DFT results

Formula & Symmetry & Case & Functional & Remark & Top optical phonon [cm⁻¹] \\
\hline
TiNbVW & F-43m & - & AM05 & without LO-TO splitting & 248 \\
ZrIrLiAl intermetallic & F$\bar{4}$3m, no. 216 & - & r2SCAN meta-GGA & without LO-TO splitting & 421 \\
tantalum molybdenum silicide (Ta$_{2}$MoSi) & P4$_{2}$/mmc, no. 131 & - & PET-OMAD-S (machine-learned potential) & without LO-TO splitting & 310 \\
Co$_{4}$Ni intermetallic & Immm, no. 71 & ε$_{biax}$ = -1.2% in the (100) plane & r2SCAN meta-GGA & without LO-TO splitting & 266 \\